Simulation summary

Si(100)-(2×1), with one H on each dimer atom, etch step (*O)2(*SiH)SiF + HF(g) + H2O(g) → (*O)2SiF2 + *SiH2 + H2O(g) (HF breaking the Si-Si dimer bond, with H2O as the proton's relay; O inserted in two of its back bonds), 1.18 nm² cell | r2SCAN+rVV10 | lower bound on the transition state's imaginary frequency: 120 cm-1
Nb in Im-3m, free-standing 0.48 nm thick (111) film, 5 atomic layers | r2SCAN (remark: this method missed its lab check on elements' work functions) | work function: 3.59 eV
amorphous TiO2 with 4.1 OH per nm², reaction O-[C6H11]* + Hf(NMe2)4 → O-Hf(NMe2)3* + [C6H11]NMe2 (Hf(NMe2)4 = tetrakis(dimethylamido)hafnium) at a full inhibitor layer of 3-hexyne (bound by hexyne + H* → C6H11*; 2.7 per nm²), 1.46 nm² cell | r2SCAN+rVV10 (remark: one patch of a glass that a learned potential made) | reacting C-N distance at the transition state: 1.48 Å | reacting Hf-O distance at the transition state: 2.07 Å | reacting C-O distance at the transition state: 1.84 Å | reacting Hf-N distance at the transition state: 2.66 Å
4H-SiC in P63mc, Co on Si's site, on the 2b site with 4 C neighbours at a mean 1.89 Å | r2SCAN (remark: this charge state isn't settled) | Bader charge of the Co atom (defect charge -1): 0.86 e
rutile MgF$_{2}$ in P4$_{2}$/mnm, interstitial phosphorus ($\mathrm{P_{i}}$) | HSE06 | distance from the P atom to its nearest neighbour, Mg (charge -3): 2.36 Å
gas-phase reaction ZnEt2 + H2S → ZnEt(SH) + C2H6 | ωB97M(2)//PBE0-D3(BJ) (remark: not checked against measurements) | reaction enthalpy at 298 K: -122.4 kJ/mol
Me-amd* + N$_{2}$H$_{4}$* → HMe-amd* + NH$_{2}$NH* on the Ru(10$\bar{1}$1) surface, HMe-amd: N,N'-dimethylacetamidine, Me-amd: N,N'-dimethylacetamidinate | harmonic transition-state theory on rev-vdW-DF2 (remark: this method missed its lab check on barriers) | log10 of the forward rate constant in s⁻¹ (200 °C, per site at unit coverages): 6.2 | log10 of the forward rate constant in s⁻¹ (300 °C, per site at unit coverages): 7.2 | log10 of the forward rate constant in s⁻¹ (400 °C, per site at unit coverages): 8.0 | log10 of the backward rate constant in s⁻¹ (300 °C, per site at unit coverages): 4.5
a Si dangling bond (backed by two Si and one Ge) near the interface of HfO2/SiO2 on Si0.5Ge0.5(001) strained to Si, 0.6 Å into the Si0.5Ge0.5 from interface 1, the upper (001) face of Si0.5Ge0.5 against SiO2 | HSE06 (remark: one site in one model) | net spin moment (charge state 0): 1 μB | length of the Si atom's shortest bond, to Si (charge state 0): 2.35 Å | intrinsic atomic orbital (IAO) charge of the Si atom (charge state 0): -0.03 e | largest Hirshfeld spin of one atom, on Si (charge state 0): 0.58 μB
otherwise H-covered Si(001)-2×1, reaction Ge2H6(g) → Ge2H5* + H* (dissociative adsorption) at the two atoms of one dimer (bare Ge and bare Ge), 2.36 nm² cell | ωB97M-V//r2SCAN+rVV10 (remark: not checked against measurements) | adsorption energy before reaction (negative if bound): -0.63 eV | reaction energy (from the separated reactants to the product): -2.29 eV
amorphous Al$_{2}$O$_{3}$ surface bearing 7.2 OH groups per nm², RuO4 adsorbed, 1.11 nm² cell | HSE06-D3(BJ)//r2SCAN+rVV10 (remark: not checked against measurements; includes a surface proton's move; one patch of a glass that a learned potential made; the slab has a lower form) | molecular adsorption energy (negative if bound): -0.92 eV
amorphous 3:1:2 indium-gallium-zinc oxide, Zn atom (neighbours O at 1.89, 1.97 and 2.07 Å; H at 1.62 Å; nearest metal Zn at 2.62 Å; 1.62 Å from the defect) at an O vacancy holding two H (charge 0; as two H on metals; the missing O was bonded to 2 In, 1 Ga and 1 Zn; nearest metals In at 2.1 Å, In at 2.1 Å, Ga at 2.3 Å, Zn at 2.8 Å and Ga at 3.3 Å) | LAK ΔSCF on r2SCAN geometries (remark: not checked against measurements; a learned potential made the glass; includes a lasting rearrangement of the glass) | core-level Zn 2p binding-energy shift (relative to its element's mean in the defect-free film): -0.35 eV
NiCl$_{2}$(10$\bar{1}$4) surface, reaction NiH* + Cl* → Ni vacancy + NiHCl(g) at a top Ni atom (originally bonded to 5 Cl), 1.44 nm² cell | ωB97M-V//r2SCAN+rVV10 (remark: not checked against measurements; a state may be metastable) | desorption energy of the etch product: 3.06 eV
RhBe in Pm$\bar{3}$m, r2SCAN structure | r2SCAN + Boltzmann transport with a constant mean free path (remark: this method missed its lab check) | ordinary weak-field Hall coefficient at 295 K (negative if electron-like): 1.41 ×10⁻¹⁰ m³/C
rock-salt ScP | rev-vdW-DF2 (remark: not checked against measurements) | harmonic free energy of formation at 200 °C (from solid Sc and black phosphorus): -1.557 eV/atom | harmonic free energy of formation at 300 °C (from solid Sc and black phosphorus): -1.551 eV/atom | harmonic free energy of formation at 400 °C (from solid Sc and black phosphorus): -1.546 eV/atom
the gas-phase reaction Sb(tBu)3 → SbH(tBu)2 + Me2C=CH2 | ωB97M(2)//PBE0-D3(BJ) (remark: not checked against measurements) | reaction enthalpy at 298 K: 72.0 kJ/mol
YPd$_{2}$O$_{4}$ in I4$_{1}$/a, r2SCAN structure | r2SCAN with spin–orbit coupling | mean Fermi velocity: 3.98 ×10⁵ m/s
gas-phase dissociative electron attachment e⁻ + LaCl3(SMe2) → LaCl2(SMe2) + Cl⁻ | B2GP-PLYP-D3(BJ)//ωB97X-D3(BJ) (remark: not checked against measurements) | thermochemical threshold energy at 0 K: 2.11 eV
F adsorbed on clean RuAl(110), coverage 8.0 nm⁻², 1.00 nm² cell | rev-vdW-DF2//r2SCAN+rVV10 (remark: a rebuilt layer, which a real surface needn't reach; r2SCAN+rVV10 missed its lab check on level shifts; r2SCAN+rVV10's magnetism here may be an artefact) | work function: 4.60 eV | change in work function from the unmodified surface: -0.33 eV
the aqueous equilibrium [Ca(H2O)9]²⁺ + C2H6O7P2²⁻ ⇌ [Ca(C2H6O7P2)(H2O)5] + 4 H2O, ligand, in any protonation state: 1-hydroxyethane-1,1-diphosphonate | LC-ωPBE-D3(BJ)/SMD//B3LYP-D4 with no outer waters (remark: the same calculation in ωB97M-V/SMD missed its lab check; the method's mean absolute error on like measurements is 8.8 log units) | log10 of the binding constant at 25 °C: 17.3
single Co adatom on Mo(110) with 0.25 ML W substituted into the top layer | r2SCAN+rVV10 (remark: this method missed its lab check on metal adatoms; functionals disagree on its spin; the added element's arrangement is assumed) | adsorption energy from the free atom (negative if bound): -4.349 eV
amorphous HfO$_{2}$ surface bearing 6.7 OH groups per nm², PCl3 adsorbed, 1.19 nm² cell | transition-state theory on optB88-vdW//r2SCAN+rVV10 (remark: not checked against measurements; one patch of a glass that a learned potential made) | Arrhenius activation energy of molecular desorption (250 °C): 0.76 eV | log10 of the rate constant of molecular desorption in s⁻¹ (150 °C): 7.2 | log10 of the rate constant of molecular desorption in s⁻¹ (250 °C): 9.0 | log10 of the rate constant of molecular desorption in s⁻¹ (350 °C): 10.1 | log10 of the rate constant of molecular desorption in s⁻¹ (450 °C): 10.9
W-doped t-Hf$_{0.5}$Zr$_{0.5}$O$_{2}$ (P42/nmc) with 12.5% of cation sites substituted and 6.25% of cation sites vacant for charge compensation, stress-free, one quasi-random Zr14Hf12W4O64 cell | r2SCAN+rVV10 (remark: not checked against measurements; the tetragonal cell is distorted, and is tetragonal only on average) | shortest edge of the pseudocubic cell: 5.071 Å | middle edge of the pseudocubic cell: 5.120 Å | longest edge of the pseudocubic cell: 5.144 Å
gas-phase reaction Zr(NHtBu)4 → Zr(NH2)(NHtBu)3 + Me2C=CH2 | r2SCAN-D4//PBE0-D3(BJ) (remark: not checked against measurements) | reaction enthalpy at 298 K: 65.4 kJ/mol
NiP$_{3}$ in Im$\bar{3}$, r2SCAN structure | PBEsol + Boltzmann transport with a constant mean free path (remark: the same calculation in r2SCAN missed its lab check) | ordinary weak-field Hall coefficient at 295 K (negative if electron-like): 1.03 ×10⁻¹⁰ m³/C
pristine TiN(100), reaction BuCCH → C6H9* + H* (by C-H scission, with the H going to the surface's N; BuCCH = 1-hexyne), 1.16 nm² cell, gas at 10 Pa | transition-state theory on r2SCAN+rVV10 (remark: this method missed its lab check on sticking probabilities; with estimated vibrations) | log10 of the prefactor of the reaction from the adsorbed state in s⁻¹ (250 °C): 13.2 | log10 of the rate constant of the reaction from the adsorbed state in s⁻¹ (250 °C): 2.6
beta-Ga$_{2}$O$_{3}$ in C2/m, iron–hydrogen defect pair ($\mathrm{Fe_{Ga}}$–$\mathrm{H_{i}}$), charge +1, at a 6-fold site of Ga, Cs symmetry, local vibrational mode: the 3rd highest of 3, a bend or wag of H across its bond to O | r2SCAN | harmonic wavenumber: 1330 cm-1 | harmonic wavenumber (D in place of the defect's H): 961 cm-1 | harmonic wavenumber (¹⁸O in place of ¹⁶O at an O 1.06 Å from the defect's H): 1328 cm-1
tellurium-doped Hf$_{0.5}$Zr$_{0.5}$O$_{2}$, orthorhombic, space group Pbcn (No. 60), 12.5% cation-site doping, stress-free, one quasi-random Hf14Zr14Te4O64 cell | PBEsol (remark: not checked against measurements) | energy relative to the polar Pca21 phase: 80.3 meV per formula unit
ordered Hf$_{0.5}$Zr$_{0.5}$O$_{2}$ in Pc, oxygen–zirconium divacancy ($\mathrm{V_{O}}$–$\mathrm{V_{Zr}}$), an ordered alloy, in its lowest form at each charge | r2SCAN (remark: not checked against measurements) | lowest principal value of the elastic dipole (positive if it expands the crystal) (charge -4, Fermi level at the valence band top): 0.9 eV | middle principal value of the elastic dipole (positive if it expands the crystal) (charge -4, Fermi level at the valence band top): 16.1 eV | highest principal value of the elastic dipole (positive if it expands the crystal) (charge -4, Fermi level at the valence band top): 17.7 eV
amorphous Ga-Zn oxide (Ga:Zn = 1:5), O atom (bonded to 4 Zn; 2.83 Å from the defect) at an O vacancy holding one H (charge -1; as H on metal; the missing O was bonded to 4 Zn; nearest metals Zn at 1.7 Å, Zn at 2.1 Å, Zn at 2.2 Å, Zn at 2.7 Å and Ga at 3.1 Å) | r2SCAN (remark: not checked against measurements; a learned potential made the glass; it may ionize in a larger cell; metals trap two of the electrons, and in HSE06 such forms are almost never as stable as charge +1; without the cell's charged background, about 0.2 eV higher per unit of positive charge; with the core hole its sign may differ) | initial-state O 1s binding-energy shift (relative to its element's mean in the defect-free film): 0.03 eV | initial-state O 1s binding-energy shift (relative to the same atom without the defect): 0.06 eV
polar orthorhombic (Pca21) ZrO2 with N on 3.12% of the anion sites and H on 3.12% of the anion sites, stress-free, Zr32O60N2H2 cell, single domain, axis 1 the long one and 3 along the polarization as counted from fluorite | PBEsol (remark: not checked against measurements) | elastic constant C11: 367 GPa | elastic constant C22: 371 GPa | elastic constant C33: 373 GPa | elastic constant C23: 130 GPa | elastic constant C13: 115 GPa | elastic constant C12: 145 GPa
polar orthorhombic (Pca21) Hf0.5Zr0.5O2 with Fe on 6.25% of the cation sites and compensating vacancies on 1.56% of the O sites, stress-free, one quasi-random Hf15Zr15Fe2O63 cell, uniform polarization reversal with the polar and spacer layers swapping roles | PBEsol (remark: the same calculation in r2SCAN+rVV10 missed its lab check; another path to the same state is lower; real films switch at far lower fields) | intrinsic coercive field from the path's steepest slope (forward): 14.7 MV/cm | intrinsic coercive field from the path's steepest slope (backward): 12.8 MV/cm
Al$_{3}$Sc in Pm$\bar{3}$m, randomly located hydrogen interstitial defects (H_i), 5.8 per 100 lattice sites, begun on the site that a DFT search chose | LDA on PBEsol geometries (remark: the interstitials may not be on their most stable site) | density of states at the Fermi level: 0.34 states/(eV atom)